First-principles data

Compound  System  Functional  Remark  Shift in bulk-based ionization potential from the bare-slab value (averaged over both surfaces) [eV]
unsupported (101) nanosheet comprising 4 cationic layers of orthorhombic Pca21-HfO$_{2}$  polar axis along c, 3 H$_{2}$O adsorbed on each surface and 1 H⁺ transferred from the positive to the negative surface per 36 Å² cell  HSE06 on r2SCAN+rVV10 geometries  not checked against measurements; the bare film is only metastable; sensitive to the arrangement of H  -0.23